We ran HSE06+D3 on SnHf2S2Se4 [P3m1] and found that its conduction-band effective mass is 0.44 m_e.
We ran r²SCAN on CrGeAl2 [I4/mmm] (at 5 gigapascals) and found that its volume is 14.2 Å^3/atom.
When LaMg2Ba [Fm-3m] is calculated with SevenNet-0 (machine-learned potential) (remark: without LO-TO splitting), the highest-frequency Γ mode without LO–TO splitting is 139 cm-1.
When BiInHg2Sr [C2/m] (-1% equibiaxial strain in (010)) is calculated with vdW-DF (remark: doubtful), the DOS within ~0.2 eV of EF is 0.228 states/eV per atom.
We ran GGA-PBEsol on NiPd2CoSi4 [Pm] (-2% equibiaxial strain in (001)) and found that its DOS within ~0.4 eV of EF is 0.280 states/eV per atom, its energy relative to the unstrained structure is 11.63 meV atom⁻¹ and its average in-plane stress (tensile positive) is -7.159 GPa.
We ran HSE on CrZr2Hf2N5 [Immm] (ferromagnetic (001) sheets with alternating magnetization) and found that its calculated band gap is 0.00 eV.
We ran r²SCAN on SnZrSi2O8 [I-4] (+3% equibiaxial strain in (001)) and found that its threshold energy for strong absorption (10 per micrometer) is 4.006 eV, its reflectance (589 nm) is 12.47 %, its n at 589 nm is 2.092, its extinction coefficient at 589 nm is 0.000, its n at 193 nm is 2.341 and its extinction coefficient at 193 nm is 0.440.
When Cd3ZnSSe3 [P3m1] is calculated with HSE, the calculated band gap is 1.57 eV.